Relaxed structures from a DFT study of these cases:
- (ethylcyclopentadienyl)(pyrrolyl)ruthenium adsorbed on a full inhibitor layer of aniline (bound by aniline → C6H6N* + ½ H2; 4.5 per nm²) on bare TiN(100)
- the reaction Ru(EtCp)(NC4H4) → C11H12NRu* + H* (by C-H scission, on the surface's metal atoms; Ru(EtCp)(NC4H4) = (ethylcyclopentadienyl)(pyrrolyl)ruthenium) at a full inhibitor layer of aniline (bound by aniline → C6H6N* + ½ H2; 4.5 per nm²) on bare TiN(100)
- the reaction [C6H6N]* + Ru(EtCp)(NC4H4) → EtCp* + [C6H6N]Ru(NC4H4) (Ru(EtCp)(NC4H4) = (ethylcyclopentadienyl)(pyrrolyl)ruthenium) at a full inhibitor layer of aniline (bound by aniline → C6H6N* + ½ H2; 4.5 per nm²) on bare TiN(100)
- (ethylcyclopentadienyl)(pyrrolyl)ruthenium adsorbed on a full inhibitor layer of aniline (bound by aniline → C6H6N* + ½ H2; 4.5 per nm²), less one molecule per cell, on bare TiN(100)
- the reaction Ru(EtCp)(NC4H4) → C11H12NRu* + H* (by C-H scission, on the surface's metal atoms; Ru(EtCp)(NC4H4) = (ethylcyclopentadienyl)(pyrrolyl)ruthenium) at a full inhibitor layer of aniline (bound by aniline → C6H6N* + ½ H2; 4.5 per nm²), less one molecule per cell, on bare TiN(100)
- the reaction [C6H5N]H* + Ru(EtCp)(NC4H4) → [C6H5N]Ru(NC4H4)* + EtCpH (Ru(EtCp)(NC4H4) = (ethylcyclopentadienyl)(pyrrolyl)ruthenium) at a full inhibitor layer of aniline (bound by aniline → C6H6N* + ½ H2; 4.5 per nm²), less one molecule per cell, on bare TiN(100)

They can include metastable forms and reference structures, such as a clean host or a free molecule. Learned potentials proposed many of the starting structures, and made any amorphous part.

A slab (C42H42N87Ti80), relaxed in r2SCAN+rVV10 with the first 80 atoms held:
251
Lattice="13.3585 0 0 0 13.3585 0 0 0 27.5" pbc="T T F"
N 0 0 6
N 6.679 0 6
Ti 4.676 0.668 6
Ti 11.355 0.668 6
N 2.672 1.336 6
N 9.351 1.336 6
Ti 0.668 2.004 6
Ti 7.347 2.004 6
N 5.343 2.672 6
N 12.023 2.672 6
Ti 3.34 3.34 6
Ti 10.019 3.34 6
N 1.336 4.008 6
N 8.015 4.008 6
Ti 6.011 4.676 6
Ti 12.691 4.676 6
N 4.008 5.343 6
N 10.687 5.343 6
Ti 2.004 6.011 6
Ti 8.683 6.011 6
N 0 6.679 6
N 6.679 6.679 6
Ti 4.676 7.347 6
Ti 11.355 7.347 6
N 2.672 8.015 6
N 9.351 8.015 6
Ti 0.668 8.683 6
Ti 7.347 8.683 6
N 5.343 9.351 6
N 12.023 9.351 6
Ti 3.34 10.019 6
Ti 10.019 10.019 6
N 1.336 10.687 6
N 8.015 10.687 6
Ti 6.011 11.355 6
Ti 12.691 11.355 6
N 4.008 12.023 6
N 10.687 12.023 6
Ti 2.004 12.691 6
Ti 8.683 12.691 6
Ti 0 0 8.112
Ti 6.679 0 8.112
N 4.676 0.668 8.112
N 11.355 0.668 8.112
Ti 2.672 1.336 8.112
Ti 9.351 1.336 8.112
N 0.668 2.004 8.112
N 7.347 2.004 8.112
Ti 5.343 2.672 8.112
Ti 12.023 2.672 8.112
N 3.34 3.34 8.112
N 10.019 3.34 8.112
Ti 1.336 4.008 8.112
Ti 8.015 4.008 8.112
N 6.011 4.676 8.112
N 12.691 4.676 8.112
Ti 4.008 5.343 8.112
Ti 10.687 5.343 8.112
N 2.004 6.011 8.112
N 8.683 6.011 8.112
Ti 0 6.679 8.112
Ti 6.679 6.679 8.112
N 4.676 7.347 8.112
N 11.355 7.347 8.112
Ti 2.672 8.015 8.112
Ti 9.351 8.015 8.112
N 0.668 8.683 8.112
N 7.347 8.683 8.112
Ti 5.343 9.351 8.112
Ti 12.023 9.351 8.112
N 3.34 10.019 8.112
N 10.019 10.019 8.112
Ti 1.336 10.687 8.112
Ti 8.015 10.687 8.112
N 6.011 11.355 8.112
N 12.691 11.355 8.112
Ti 4.008 12.023 8.112
Ti 10.687 12.023 8.112
N 2.004 12.691 8.112
N 8.683 12.691 8.112
N 13.356 0.003 10.244
Ti 4.691 0.655 10.234
Ti 11.366 0.659 10.229
N 2.677 1.33 10.245
N 9.354 1.333 10.24
Ti 0.681 2.011 10.226
Ti 7.346 2.004 10.234
N 5.336 2.677 10.248
N 12.018 2.677 10.24
Ti 3.316 3.354 10.234
Ti 9.988 3.362 10.225
Ti 6.047 4.679 10.23
Ti 12.73 4.686 10.225
N 4.008 5.343 10.247
N 10.684 5.345 10.241
Ti 1.968 6.003 10.226
Ti 8.641 6.005 10.224
Ti 4.707 7.325 10.216
Ti 11.379 7.331 10.221
N 2.682 8.01 10.248
N 9.357 8.007 10.239
Ti 0.673 8.677 10.231
Ti 7.353 8.687 10.226
N 5.341 9.357 10.241
N 12.018 9.35 10.236
Ti 3.319 10.036 10.232
Ti 9.992 10.033 10.215
N 8.018 10.684 10.25
Ti 12.731 11.345 10.212
Ti 6.052 11.371 10.229
N 4.012 12.023 10.247
N 10.686 12.023 10.243
Ti 1.981 12.681 10.235
Ti 8.641 12.685 10.216
N 6.676 0.01 10.26
N 1.339 4.004 10.253
N 8.014 4.003 10.261
N 0 6.685 10.259
N 6.68 6.683 10.26
N 1.341 10.679 10.262
Ti 9.364 1.342 12.226
Ti 5.342 2.671 12.239
Ti 12.034 2.654 12.22
Ti 10.678 5.348 12.228
Ti 2.676 8.022 12.231
Ti 9.344 8.026 12.229
Ti 5.359 9.345 12.224
Ti 12.031 9.349 12.219
Ti 10.684 12.026 12.234
N 4.658 0.67 12.349
Ti 2.653 1.34 12.258
N 0.66 1.984 12.329
N 7.35 2 12.336
N 3.353 3.343 12.341
N 6.002 4.665 12.342
N 12.683 4.677 12.315
Ti 4.003 5.366 12.262
N 2.014 6.021 12.335
N 8.695 6.027 12.345
N 11.335 7.348 12.336
N 4.663 7.357 12.3
N 0.674 8.675 12.334
N 7.361 8.695 12.311
N 10.042 10.014 12.325
N 12.668 11.347 12.285
N 6.017 11.356 12.321
Ti 3.999 12.027 12.253
N 2.015 12.69 12.344
N 8.701 12.7 12.319
Ti 13.332 13.333 12.299
N 11.343 0.668 12.359
N 10.039 3.339 12.357
N 3.353 10.014 12.387
Ti 1.357 3.996 12.493
Ti 8.008 3.985 12.542
Ti 6.661 6.671 12.516
Ti 13.336 6.672 12.491
Ti 1.356 10.699 12.5
Ti 8.055 10.683 12.514
Ti 6.665 13.351 12.498
H 3.127 1.962 14.347
H 11.567 4.709 14.367
H 9.732 8.577 14.43
H 4.999 11.364 14.369
N 6.662 0.092 14.51
N 1.257 3.88 14.458
N 8.066 4.059 14.511
H 4.375 5.209 14.474
N 13.28 6.766 14.514
N 6.45 6.922 14.461
N 1.036 10.708 14.499
N 8.11 10.716 14.478
H 0.888 13.356 14.507
H 5.823 2.583 14.764
H 0.675 4.624 14.83
H 8.882 4.613 14.765
H 7.677 11.583 14.793
H 7.254 0.842 14.859
H 0.625 7.4 14.886
H 7.214 7.461 14.868
H 1.034 9.771 14.894
C 13.346 12.86 14.864
C 4.253 6.097 15.102
C 0.033 11.458 15.061
H 12.329 1.345 15.247
C 2.429 1.882 15.184
C 5.353 6.96 15.28
C 5.05 11.83 15.348
C 12.295 0.266 15.367
C 1.514 2.931 15.406
C 11.644 5.163 15.351
C 9.222 8.754 15.376
C 12.556 6.228 15.543
C 8.428 9.908 15.53
C 5.93 12.914 15.543
C 6.031 3.261 15.594
C 7.202 4.037 15.582
H 2.342 5.456 15.795
C 12.331 10.875 15.783
H 3.351 0.11 15.932
C 3.142 6.169 15.933
H 12.332 9.801 15.956
C 11.239 13.026 16.039
C 2.639 0.896 16.137
H 10.316 3.735 16.232
H 3.667 10.446 16.195
H 10.119 7.046 16.285
C 5.283 7.88 16.346
C 11.279 11.645 16.253
H 10.416 0.259 16.421
C 10.98 4.573 16.419
C 9.503 7.92 16.447
C 4.339 11.271 16.399
H 6.123 8.544 16.515
H 4.284 2.668 16.676
C 0.879 2.972 16.667
C 5.175 3.28 16.688
C 7.473 4.817 16.725
H 8.357 5.444 16.728
C 7.98 10.204 16.837
H 10.473 11.159 16.79
C 6.063 0.038 16.864
H 0.198 3.788 16.882
C 12.73 6.673 16.874
C 3.087 7.094 16.967
H 7.379 11.094 16.993
H 6.73 0.873 17.051
H 0.052 7.499 17.057
C 4.177 7.938 17.173
C 1.965 0.925 17.349
C 1.1 1.986 17.611
H 2.237 7.113 17.637
C 11.173 5.026 17.718
C 9.025 8.211 17.719
C 4.483 11.763 17.69
C 5.451 4.067 17.797
C 6.61 4.839 17.805
C 12.058 6.084 17.93
C 8.276 9.372 17.903
C 5.352 12.831 17.908
H 4.169 8.651 17.991
H 2.13 0.145 18.08
H 10.651 4.563 18.546
H 9.249 7.553 18.549
H 3.926 11.33 18.512
H 0.584 2.044 18.563
H 4.767 4.084 18.637
H 6.838 5.478 18.651
H 12.224 6.457 18.934
H 7.904 9.628 18.889
H 5.474 13.237 18.906

A slab (C53H55N88RuTi80), relaxed in r2SCAN+rVV10 with the first 80 atoms held:
277
Lattice="13.3585 0 0 0 13.3585 0 0 0 32.5" pbc="T T F"
N 0 0 6
N 6.679 0 6
Ti 4.676 0.668 6
Ti 11.355 0.668 6
N 2.672 1.336 6
N 9.351 1.336 6
Ti 0.668 2.004 6
Ti 7.347 2.004 6
N 5.343 2.672 6
N 12.023 2.672 6
Ti 3.34 3.34 6
Ti 10.019 3.34 6
N 1.336 4.008 6
N 8.015 4.008 6
Ti 6.011 4.676 6
Ti 12.691 4.676 6
N 4.008 5.343 6
N 10.687 5.343 6
Ti 2.004 6.011 6
Ti 8.683 6.011 6
N 0 6.679 6
N 6.679 6.679 6
Ti 4.676 7.347 6
Ti 11.355 7.347 6
N 2.672 8.015 6
N 9.351 8.015 6
Ti 0.668 8.683 6
Ti 7.347 8.683 6
N 5.343 9.351 6
N 12.023 9.351 6
Ti 3.34 10.019 6
Ti 10.019 10.019 6
N 1.336 10.687 6
N 8.015 10.687 6
Ti 6.011 11.355 6
Ti 12.691 11.355 6
N 4.008 12.023 6
N 10.687 12.023 6
Ti 2.004 12.691 6
Ti 8.683 12.691 6
Ti 0 0 8.112
Ti 6.679 0 8.112
N 4.676 0.668 8.112
N 11.355 0.668 8.112
Ti 2.672 1.336 8.112
Ti 9.351 1.336 8.112
N 0.668 2.004 8.112
N 7.347 2.004 8.112
Ti 5.343 2.672 8.112
Ti 12.023 2.672 8.112
N 3.34 3.34 8.112
N 10.019 3.34 8.112
Ti 1.336 4.008 8.112
Ti 8.015 4.008 8.112
N 6.011 4.676 8.112
N 12.691 4.676 8.112
Ti 4.008 5.343 8.112
Ti 10.687 5.343 8.112
N 2.004 6.011 8.112
N 8.683 6.011 8.112
Ti 0 6.679 8.112
Ti 6.679 6.679 8.112
N 4.676 7.347 8.112
N 11.355 7.347 8.112
Ti 2.672 8.015 8.112
Ti 9.351 8.015 8.112
N 0.668 8.683 8.112
N 7.347 8.683 8.112
Ti 5.343 9.351 8.112
Ti 12.023 9.351 8.112
N 3.34 10.019 8.112
N 10.019 10.019 8.112
Ti 1.336 10.687 8.112
Ti 8.015 10.687 8.112
N 6.011 11.355 8.112
N 12.691 11.355 8.112
Ti 4.008 12.023 8.112
Ti 10.687 12.023 8.112
N 2.004 12.691 8.112
N 8.683 12.691 8.112
Ti 4.692 0.65 10.226
Ti 11.364 0.668 10.227
N 2.678 1.339 10.247
N 9.352 1.332 10.231
Ti 0.668 2.011 10.211
Ti 7.348 2.013 10.227
N 5.339 2.677 10.25
N 12.018 2.679 10.239
Ti 3.342 3.386 10.243
Ti 10 3.356 10.224
N 1.34 4.007 10.223
Ti 12.718 4.685 10.235
N 10.683 5.345 10.239
Ti 2 6.006 10.242
Ti 8.635 5.993 10.228
Ti 4.703 7.296 10.245
Ti 11.376 7.334 10.221
N 2.689 8.008 10.247
N 9.353 8.007 10.242
Ti 0.674 8.671 10.223
Ti 7.341 8.692 10.223
N 12.013 9.351 10.237
Ti 3.31 10.035 10.242
Ti 9.98 10.034 10.216
N 8.013 10.687 10.248
Ti 12.734 11.34 10.224
Ti 6.047 11.367 10.228
N 4.008 12.02 10.247
N 10.685 12.023 10.24
Ti 1.982 12.671 10.227
Ti 8.631 12.684 10.212
N 13.356 13.357 10.235
N 6.671 0.01 10.259
N 8.013 4.002 10.262
Ti 6.032 4.69 10.253
N 4.015 5.344 10.266
N 0.005 6.68 10.256
N 6.678 6.685 10.273
N 5.332 9.352 10.252
N 1.339 10.675 10.262
Ti 9.353 1.338 12.21
Ti 2.652 1.351 12.244
Ti 5.344 2.66 12.239
Ti 10.693 5.341 12.227
Ti 2.687 7.998 12.231
Ti 9.349 8.025 12.225
Ti 5.355 9.363 12.239
Ti 12.021 9.351 12.224
Ti 3.982 12.035 12.25
Ti 10.683 12.027 12.217
N 4.646 0.668 12.338
N 11.339 0.657 12.341
N 0.659 1.992 12.262
N 7.353 2.004 12.306
Ti 12.037 2.646 12.256
Ti 1.339 4.039 12.299
N 6.021 4.666 12.349
N 12.683 4.681 12.348
N 2.023 6.018 12.343
N 8.709 5.993 12.301
N 0.676 8.666 12.28
N 7.348 8.714 12.274
N 10.022 10.022 12.335
N 12.664 11.352 12.34
N 2.004 12.688 12.33
N 8.695 12.723 12.304
Ti 13.356 13.346 12.266
N 3.341 3.321 12.366
N 10.031 3.332 12.36
N 11.335 7.35 12.355
N 4.689 7.356 12.397
N 3.34 10.013 12.407
N 6.004 11.356 12.355
Ti 4.003 5.301 12.528
Ti 6.701 6.712 12.522
Ti 13.321 6.7 12.495
Ti 1.34 10.65 12.52
Ti 8.049 10.683 12.533
Ti 6.636 13.355 12.495
Ti 8.04 3.975 12.554
N 7.243 6.913 14.437
N 6.566 0.194 14.477
H 9.354 1.593 14.501
N 1.272 4.067 14.532
N 0.073 6.892 14.49
N 0.942 10.585 14.486
N 8.129 10.853 14.468
N 7.998 3.917 14.555
H 11.151 5.474 14.613
H 8.04 6.31 14.625
H 0.021 10.999 14.561
C 4.092 5.144 14.729
H 5.442 8.9 14.666
H 10.188 9.136 14.67
H 7.402 11.532 14.704
H 4.396 11.93 14.668
H 7.355 0.768 14.771
H 0.663 4.853 14.759
H 0.872 7.465 14.756
C 0.804 2.814 14.901
H 2.232 4.285 14.862
H 7.343 4.623 14.888
C 1.698 1.74 15.017
C 12.781 2.595 14.989
H 12.1 3.441 15.033
C 13.187 0.215 15.061
C 1.203 0.445 15.097
H 11.256 1.12 15.09
C 12.312 1.297 15.05
H 2.768 1.937 15.072
H 3.097 9.14 15.052
H 5.275 3.259 15.192
H 12.779 12.581 15.178
H 1.882 12.968 15.169
H 3.496 7.199 15.374
C 5.71 0.061 15.542
C 9.118 1.963 15.498
C 4.963 4.266 15.454
C 7.064 7.753 15.509
C 6.098 8.769 15.528
C 10.024 9.763 15.541
C 8.956 10.68 15.546
C 4.581 12.581 15.527
C 8.426 3.175 15.631
C 11.511 5.858 15.566
C 4.069 6.307 15.562
C 12.693 6.617 15.613
C 1.337 10.163 15.728
C 2.485 9.377 15.919
H 10.008 0.26 16.452
C 9.514 1.213 16.599
N 5.549 4.867 16.56
C 4.986 6.126 16.631
H 11.62 8.865 16.629
H 5.159 10.329 16.646
H 2.939 11.767 16.635
C 5.982 0.748 16.747
H 9.936 4.924 16.652
C 10.816 5.545 16.722
H 8.623 6.829 16.664
C 7.841 7.58 16.671
C 5.901 9.544 16.658
C 10.824 9.596 16.657
C 8.738 11.412 16.731
C 3.779 12.446 16.655
H 6.844 1.398 16.79
H 13.07 11.131 16.771
H 7.906 12.108 16.768
C 13.119 7.06 16.882
H 0.671 7.643 16.942
C 0.608 10.533 16.882
C 8.183 3.603 16.959
Ru 3.476 4.709 16.999
H 7.639 4.524 17.108
H 0.524 4.385 17.233
C 2.864 8.968 17.192
H 3.745 8.356 17.312
H 5.304 6.824 17.392
H 2.04 2.15 17.528
C 1.452 4.302 17.78
C 7.613 8.324 17.813
C 6.633 9.312 17.818
C 10.596 10.329 17.817
C 9.544 11.238 17.842
C 4.068 13.125 17.831
C 5.191 0.589 17.866
C 9.257 1.651 17.888
C 2.241 3.124 17.943
C 11.245 5.998 17.963
C 12.405 6.764 18.028
C 8.59 2.863 18.053
C 1.012 10.146 18.145
C 2.144 9.352 18.316
C 2.07 5.353 18.522
H 1.722 6.37 18.601
H 9.568 1.06 18.74
H 8.223 8.149 18.692
H 6.46 9.922 18.697
H 11.221 10.177 18.689
H 9.334 11.807 18.741
H 3.442 12.99 18.705
H 5.47 1.106 18.778
C 3.349 3.455 18.768
H 10.69 5.744 18.858
H 4.148 2.785 19.04
H 8.377 3.239 19.048
H 6.024 5.009 19.044
H 12.763 7.132 18.983
H 0.432 10.463 19.006
C 3.255 4.838 19.136
H 2.463 9.042 19.304
H 4.19 6.649 19.71
C 4.185 5.601 20.027
C 5.61 5.057 20.053
H 5.639 4.05 20.474
H 6.252 5.689 20.668
H 3.773 5.596 21.045

A slab (C53H55N88RuTi80), relaxed in r2SCAN+rVV10 with the first 80 atoms held:
277
Lattice="13.3585 0 0 0 13.3585 0 0 0 32.5" pbc="T T F"
N 0 0 6
N 6.679 0 6
Ti 4.676 0.668 6
Ti 11.355 0.668 6
N 2.672 1.336 6
N 9.351 1.336 6
Ti 0.668 2.004 6
Ti 7.347 2.004 6
N 5.343 2.672 6
N 12.023 2.672 6
Ti 3.34 3.34 6
Ti 10.019 3.34 6
N 1.336 4.008 6
N 8.015 4.008 6
Ti 6.011 4.676 6
Ti 12.691 4.676 6
N 4.008 5.343 6
N 10.687 5.343 6
Ti 2.004 6.011 6
Ti 8.683 6.011 6
N 0 6.679 6
N 6.679 6.679 6
Ti 4.676 7.347 6
Ti 11.355 7.347 6
N 2.672 8.015 6
N 9.351 8.015 6
Ti 0.668 8.683 6
Ti 7.347 8.683 6
N 5.343 9.351 6
N 12.023 9.351 6
Ti 3.34 10.019 6
Ti 10.019 10.019 6
N 1.336 10.687 6
N 8.015 10.687 6
Ti 6.011 11.355 6
Ti 12.691 11.355 6
N 4.008 12.023 6
N 10.687 12.023 6
Ti 2.004 12.691 6
Ti 8.683 12.691 6
Ti 0 0 8.112
Ti 6.679 0 8.112
N 4.676 0.668 8.112
N 11.355 0.668 8.112
Ti 2.672 1.336 8.112
Ti 9.351 1.336 8.112
N 0.668 2.004 8.112
N 7.347 2.004 8.112
Ti 5.343 2.672 8.112
Ti 12.023 2.672 8.112
N 3.34 3.34 8.112
N 10.019 3.34 8.112
Ti 1.336 4.008 8.112
Ti 8.015 4.008 8.112
N 6.011 4.676 8.112
N 12.691 4.676 8.112
Ti 4.008 5.343 8.112
Ti 10.687 5.343 8.112
N 2.004 6.011 8.112
N 8.683 6.011 8.112
Ti 0 6.679 8.112
Ti 6.679 6.679 8.112
N 4.676 7.347 8.112
N 11.355 7.347 8.112
Ti 2.672 8.015 8.112
Ti 9.351 8.015 8.112
N 0.668 8.683 8.112
N 7.347 8.683 8.112
Ti 5.343 9.351 8.112
Ti 12.023 9.351 8.112
N 3.34 10.019 8.112
N 10.019 10.019 8.112
Ti 1.336 10.687 8.112
Ti 8.015 10.687 8.112
N 6.011 11.355 8.112
N 12.691 11.355 8.112
Ti 4.008 12.023 8.112
Ti 10.687 12.023 8.112
N 2.004 12.691 8.112
N 8.683 12.691 8.112
Ti 4.7 0.652 10.215
N 2.673 1.326 10.243
Ti 0.658 2.001 10.237
Ti 7.346 2.009 10.243
N 5.333 2.68 10.24
Ti 9.994 3.343 10.231
Ti 3.299 3.354 10.228
Ti 6.043 4.69 10.217
Ti 12.739 4.673 10.222
N 4.004 5.346 10.245
N 10.689 5.342 10.242
Ti 1.958 6.005 10.222
Ti 8.639 6.003 10.208
Ti 4.705 7.333 10.209
Ti 11.395 7.329 10.221
N 2.681 8.009 10.232
N 9.365 8.009 10.223
Ti 0.671 8.683 10.208
Ti 7.35 8.682 10.202
N 5.341 9.361 10.236
N 12.016 9.355 10.229
Ti 3.32 10.038 10.205
Ti 9.983 10.045 10.2
Ti 6.062 11.366 10.238
Ti 12.726 11.357 10.224
N 4.014 12.02 10.241
Ti 1.977 12.67 10.228
Ti 8.645 12.704 10.239
N 6.675 0.008 10.269
N 13.355 0.001 10.262
Ti 11.363 0.665 10.27
N 9.354 1.336 10.277
N 12.016 2.674 10.276
N 1.336 4.001 10.259
N 8.011 4.007 10.264
N 0 6.677 10.262
N 6.677 6.687 10.255
N 1.339 10.678 10.255
N 8.017 10.69 10.253
N 10.684 12.031 10.271
Ti 2.666 1.335 12.232
Ti 5.331 2.672 12.215
Ti 10.691 5.347 12.215
Ti 4.007 5.363 12.237
Ti 2.687 8.03 12.206
Ti 9.368 8.014 12.191
N 7.367 8.686 12.245
Ti 12.029 9.348 12.207
Ti 5.356 9.354 12.218
Ti 3.985 12.017 12.23
N 4.64 0.672 12.312
N 11.36 0.661 12.309
Ti 9.326 1.39 12.349
N 0.676 1.982 12.325
Ti 12.045 2.694 12.318
N 3.347 3.339 12.346
N 10.016 3.37 12.312
N 5.978 4.696 12.334
N 2.032 6.027 12.313
N 8.703 6.046 12.292
N 4.651 7.356 12.319
N 0.665 8.67 12.259
N 3.38 10.012 12.316
N 10.035 10.023 12.313
N 12.682 11.328 12.317
Ti 10.654 12.007 12.284
N 8.669 12.68 12.313
N 7.323 2.034 12.354
N 12.68 4.668 12.376
N 11.353 7.348 12.372
N 6.016 11.339 12.397
N 2.009 12.663 12.387
Ti 0.047 13.282 12.411
Ti 1.384 3.986 12.536
Ti 7.98 4.073 12.527
Ti 6.649 6.733 12.497
Ti 13.343 6.681 12.504
Ti 1.371 10.628 12.537
Ti 6.627 13.301 12.527
Ti 8.063 10.636 12.553
Ru 11.117 0.817 14.314
H 8.423 2.046 14.274
H 8.575 5.394 14.372
N 6.638 7.248 14.424
H 10.419 8.757 14.378
N 1.373 10.086 14.443
N 6.49 0.119 14.516
H 3.654 2.471 14.507
N 1.376 3.91 14.508
N 8.085 4.509 14.473
N 0.298 6.788 14.494
N 8.245 10.428 14.51
N 13.058 13.195 14.504
H 1.285 7.017 14.602
H 7.248 8.043 14.61
H 0.817 9.239 14.551
H 6.856 1.043 14.725
H 4.792 5.308 14.698
H 0.559 4.425 14.827
H 0.743 1.635 14.938
C 9.221 1.615 14.865
H 7.44 10.886 14.943
H 5.28 11.108 14.887
H 12.17 11.265 14.879
H 11.272 5.68 15.047
H 2.827 12.276 15.005
H 8.734 12.786 15.042
C 0.382 0.712 15.345
C 10.242 9.241 15.333
C 12.683 12.11 15.305
C 9.311 0.272 15.372
C 3.195 2.603 15.481
H 10.314 3.474 15.451
C 4.848 6.017 15.525
C 5.831 7.022 15.51
C 9.132 10.087 15.518
C 10.176 2.413 15.576
H 6.431 2.728 15.629
C 2.009 3.352 15.591
C 13.19 6.4 15.725
C 1.857 10.471 15.672
C 6.283 12.828 15.71
C 7.737 4.424 15.798
C 5.671 11.567 15.789
C 11.917 5.833 15.911
C 2.601 11.639 15.858
H 12.001 8.374 16.171
C 6.903 3.424 16.315
H 8.819 6.211 16.312
C 10.299 0.275 16.377
C 11.145 9.004 16.361
H 4.695 1.464 16.475
C 0.436 0.194 16.612
C 10.796 1.6 16.554
C 3.795 2.054 16.599
C 4.06 5.817 16.648
C 13.105 12.316 16.59
H 3.336 5.017 16.652
C 8.226 5.387 16.703
H 1.653 6.923 16.746
C 5.994 7.79 16.679
H 6.781 8.538 16.698
H 0.911 8.836 16.687
C 1.526 9.716 16.814
C 8.945 10.601 16.817
C 6.715 0.046 16.927
H 7.217 1.003 16.901
C 1.45 3.48 16.879
C 0.636 6.57 16.873
H 10.609 12.768 16.935
H 0.516 4.013 16.985
H 4.96 9.997 17.029
C 5.495 10.934 17.009
H 8.099 11.244 17.004
C 2.936 12.056 17.134
C 11.465 5.523 17.185
H 10.479 5.095 17.304
H 3.482 12.98 17.255
H 12.678 2.186 17.379
H 12.959 11.637 17.414
H 0.932 0.641 17.457
C 10.957 9.546 17.626
C 11.639 2.081 17.688
C 6.628 3.362 17.673
C 4.214 6.606 17.782
C 5.198 7.589 17.79
C 9.83 10.329 17.846
C 3.26 2.236 17.87
H 11.297 3.086 17.938
H 5.977 2.584 18.048
C 2.075 2.954 17.995
C 7.943 5.325 18.053
C 0.162 6.289 18.14
C 1.887 10.125 18.082
C 6.533 12.764 18.141
C 5.928 11.511 18.194
C 12.243 5.765 18.311
C 2.584 11.317 18.255
H 11.67 9.345 18.417
C 7.153 4.297 18.556
H 11.969 0.202 18.734
H 3.744 1.805 18.738
H 8.333 6.094 18.712
H 3.597 6.429 18.655
H 5.355 8.198 18.674
H 9.638 10.755 18.826
C 11.553 1.191 18.923
H 1.598 9.523 18.938
H 1.618 3.092 18.97
H 0.81 6.451 18.995
H 6.884 13.245 19.048
H 5.769 11.008 19.14
H 10.516 1.067 19.246
H 2.863 11.661 19.244
H 11.863 5.531 19.298
H 6.922 4.242 19.613
H 12.112 1.638 19.747
